First-principles data

C7H5BrClNO2 (P1) was studied in r2SCAN+rVV10, where its electron density of states mass equals 4.9 m_e, its effective density of conduction states at 300 K equals 2.7e+20 per cm³, its distance to the next conduction band equals 0.01 eV, its hole mass equals 43 m_e, its hole density of states mass equals 17 m_e and its effective density of valence states at 300 K equals 1.8e+21 per cm³.
triclinic C14H28CoN2O16P4 (No. 2) was studied in r2SCAN+rVV10, where its electron density of states mass equals 13 m_e, its effective density of conduction states at 300 K equals 1.1e+21 per cm³, its distance to the next conduction band of its spin equals 1.10 eV, its distance to the conduction bottom of the other spin equals 1.10 eV, its hole density of states mass equals 13 m_e and its effective density of valence states at 300 K equals 1.2e+21 per cm³.
CsLiP2O6 (Fdd2) was studied in r²SCAN, where its electron density of states mass equals 0.51 m_e, its effective density of conduction states at 300 K equals 9.1e+18 per cm³, its distance to the next conduction band equals 1.23 eV, its hole mass equals 38 m_e, its hole density of states mass equals 14 m_e and its effective density of valence states at 300 K equals 1.3e+21 per cm³.
orthorhombic AlAsTe (No. 29) was studied in r²SCAN, where its electron density of states mass equals 0.77 m_e, its effective density of conduction states at 300 K equals 1.7e+19 per cm³, its distance to the next conduction band equals 0.00 eV, its hole mass equals 0.35 m_e, its hole density of states mass equals 0.97 m_e and its effective density of valence states at 300 K equals 2.4e+19 per cm³.
Within r²SCAN, triclinic K2Ni2ZrS4 (No. 2) is found to have an electron density of states mass of 0.74 m_e, an effective density of conduction states at 300 K of 1.6e+19 per cm³, a distance to the next conduction band of its spin of 0.18 eV, a hole mass of 0.79 m_e, a hole density of states mass of 2.4 m_e and an effective density of valence states at 300 K of 9.5e+19 per cm³.
Within r2SCAN+rVV10, triclinic Cs(C2HO4)(C2H2O4)·2H2O (No. 2) is found to have an electron density of states mass of 7.6 m_e, an effective density of conduction states at 300 K of 5.3e+20 per cm³, a distance to the next conduction band of 0.30 eV, a hole mass of 21 m_e, a hole density of states mass of 13 m_e and an effective density of valence states at 300 K of 1.1e+21 per cm³.
Within r2SCAN+rVV10, monoclinic Al2SeSCl2 (No. 8) is found to have an electron density of states mass of 2.0 m_e, an effective density of conduction states at 300 K of 7.1e+19 per cm³, a distance to the next conduction band of 0.64 eV, a hole mass of 1.5 m_e, a hole density of states mass of 2.7 m_e and an effective density of valence states at 300 K of 1.1e+20 per cm³.
monoclinic K2LiPaS4 (No. 10) was studied in r2SCAN+rVV10, where its electron density of states mass equals 14 m_e, its effective density of conduction states at 300 K equals 1.3e+21 per cm³, its distance to the next conduction band equals 0.05 eV, its hole mass equals 2.6 m_e, its hole density of states mass equals 5.2 m_e and its effective density of valence states at 300 K equals 3e+20 per cm³.